First-principles data

## CH3NH/IrSi(011), Si-terminated, axes b < a < c
optB88-vdW//rev-vdW-DF2 results
remark: the same calculation in rev-vdW-DF2 missed its lab check
formation energy relative to CH4(g), NH3(g) and H2(g): -0.12 eV

## NH2N on the (211) surface of iridium
r2SCAN+rVV10//rev-vdW-DF2 results
remark: the same calculation in rev-vdW-DF2 missed its lab check
energy of formation from NH3(g) and H2(g): 0.54 eV

## CH2NC adsorbate on NiSi2(111), Si-terminated
optB88-vdW//rev-vdW-DF2 results
remark: the same calculation in rev-vdW-DF2 missed its lab check
formation energy relative to CH4(g), NH3(g) and H2(g): 3.55 eV

## MoO2(HBr)(NH2)Br bound to the (001) face of β-Mo2N terminated by both molybdenum and nitrogen
r2SCAN+rVV10//rev-vdW-DF2 results
remark: the same calculation in rev-vdW-DF2 missed its lab check; some starts fell apart, so it may be short-lived
formation energy referenced to solid Mo and gas-phase HBr, NH3, H2O and H2: -6.34 eV